r2SCAN run on La_Ti substitutional defect in amorphous TiSi, mean over sites (remark: not checked against measurements; a learned potential made the glass; some hops differ from the host atom's; sites were chosen for an easy hop of the host's atom) finished: solute–vacancy binding energy for an adjacent Ti vacancy (positive = attraction) = 0.96 eV
RPBE on r²SCAN geometries run on Li on Ti's site in amorphous Ti38B25N37, mean over sites (remark: not checked against measurements; a learned potential made the glass; some hops don't start from their lowest state; only 2 sites gave a value; sites were chosen for an easy hop of the host's atom) finished: solute–vacancy binding energy for an adjacent Ti vacancy (positive = attraction) = 0.04 eV, migration barrier into a neighboring Ti vacancy = 0.12 eV, vacancy-mechanism activation energy referenced to Ti self-diffusion, ΔEm − Eb with Eb positive for attraction = -1.19 eV
r2SCAN run on B_Ti substitutional defect in amorphous Ti42Si8N50, mean over sites (remark: not checked against measurements; a learned potential made the glass; some hops differ from the host atom's; only 2 sites gave a value; sites were chosen for an easy hop of the host's atom) finished: solute–vacancy binding energy for an adjacent Ti vacancy (positive = attraction) = 0.21 eV, vacancy-mechanism activation energy referenced to Ti self-diffusion, ΔEm − Eb with Eb positive for attraction = -0.67 eV
RPBE on r²SCAN geometries run on P_Ti substitutional defect in amorphous Ti47N33O20, mean over sites (remark: not checked against measurements; a learned potential made the glass; only 1 site gave a value; sites were chosen for an easy hop of the host's atom) finished: solute–vacancy binding energy for an adjacent Ti vacancy (positive = attraction) = -0.19 eV, vacancy-mechanism activation energy referenced to Ti self-diffusion, ΔEm − Eb with Eb positive for attraction = 0.58 eV
PBEsol on r²SCAN geometries run on Zn_Ti substitutional defect in amorphous TiN, mean over sites (remark: not checked against measurements; a learned potential made the glass; only 2 sites gave a value; sites were chosen for an easy hop of the host's atom) finished: solute–vacancy binding energy for an adjacent Ti vacancy (positive = attraction) = -0.17 eV